First-principles data

formula  space group  system  theory  remark  result
Y₅Bi₂O₆F₉  Pc, #7  temperature: 300  HSE06 hybrid DFT  -  κph at 300 K along the most thermally conductive direction, from the BTE at the HSE06 level 1.72 W m-1 K-1; orientation-averaged phonon thermal conductivity at 300 K excluding phonon-isotope scattering (BTE with the HSE06 hybrid functional) 1.33 W m-1 K-1; 4-phonon scattering normalised by total scattering for heat-transporting modes at 300 K (phonon Boltzmann equation, HSE06 hybrid DFT) 9.9 %; Λ at κ_cum/κL = 0.5 (HSE06 phonon BTE, 300 K) 5.0 nm; a-axis lattice thermal conductivity at 300 K (BTE, HSE06) 1.15 W m-1 K-1; lattice thermal conductivity along the b axis at 300 K from the Boltzmann transport equation with HSE06 1.16 W m-1 K-1
CuNbO₃  R3c, #161  gap: HSE06, wavelength: 193, period: 100, width: 30, height: 150  an index that was given by hand  with an index that was given by hand  extinction ratio of the wire grid at 193 nm 62.0 dB; wire-grid transmission for the passed polarisation at 193 nm 28 %; refractive index n of the film at 193 nm 2.22; 193 nm k value of the film 1.17
WSb6O12  R-3  -  HSE06 hybrid DFT  -  calculated minimum direct energy gap 3.64 eV
ZnGa₂SnN₄(110) slab  Pc, #7  -  r2SCAN meta-GGA  may be polar  surface energy 1.7 J m⁻²
AlN  F-43m  -  G0W0@r²SCAN, before the exciton  -  one-shot GW bandgap before subtracting the exciton binding energy 5.35 eV
CdGa₂GeN₄  Pmn2₁, #31  temperature: 300  Boltzmann equation in r²SCAN+rVV10  -  mean phonon thermal conductivity κph at 300 K calculated using r2SCAN with van der Waals corrections 44.8 W m-1 K-1; lattice thermal conductivity along the least conductive direction at 300 K (BTE, r2SCAN) 39.10 W m-1 K-1; ratio of largest to smallest principal lattice thermal conductivity at 300 K from the phonon Boltzmann equation at the r²SCAN level 1.26; mean ratio of phonon line width to phonon frequency at 300 K (DFT-BTE, r2SCAN) 0.39 %; relative coherence contribution to the lattice thermal conductivity at 300 K (BTE, r2SCAN) 0.31 %
MnGe3O8  Cmmm  temperature: 300, mass of: Mn, mass: 47.9  Boltzmann equation in r²SCAN, with Mn's mass set to 47.9  without scattering by spins  b-axis lattice thermal conductivity at 300 K (BTE, r2SCAN) with the atomic mass of one element changed 31.70 W m-1 K-1; κL along c at 300 K (r2SCAN BTE, mass of one atomic species changed) 49.27 W m-1 K-1
Sc₂Al₅Si(111) slab  P4/mmm, #123  -  GGA-PBEsol  -  work function 4.1 eV